Computed values

We ran r²SCAN+rVV10 on the reaction Si-CH3 + H2O → Si-OH + CH4 of one molecule with one Si-CH3 bond in hydrogenated amorphous silicon carbonitride (a-SiCN:H, 39 at.% H, Si$_{36}$N$_{22}$C$_{28}$H$_{54}$ cell) (at one 1.87 Å bond picked for a low transition state, with the attacked Si bonded to 2 N and 2 C, and the leaving C to 3 H and 1 Si at angles of 109°, 110° and 114° to the bond, at the transition state) (remark: the glass is a bond-switching model) and found that its Bader atomic charge Q of the attacked silicon centre is 2.89 e, its QTAIM charge of the leaving C atom is -0.60 e, its QTAIM charge of the molecule's O atom is -1.36 e and its net atomic charge of the transferred H from Bader analysis is 0.60 e.
When the reaction Si-CH3 + H2O → Si-OH + CH4 of one molecule with one Si-CH3 bond in amorphous carbon-doped silicon oxide (SiCOH) with a methyl/Si molar ratio of two thirds (represented by Si$_{27}$C$_{18}$O$_{45}$H$_{54}$) (at one 1.83 Å bond picked as typical, with the attacked Si bonded to 3 O and 1 C, and the leaving C to 3 H and 1 Si at angles of 108°, 111° and 113° to the bond, with the molecule beside it, before it reacts) is calculated with r²SCAN+rVV10 (remark: the glass is a bond-switching model), the Bader atomic charge Q of the attacked silicon centre is 3.15 e, the QTAIM charge of the leaving C atom is -0.79 e, the QTAIM charge of the molecule's O atom is -1.27 e and the net atomic charge of the transferred H from Bader analysis is 0.63 e.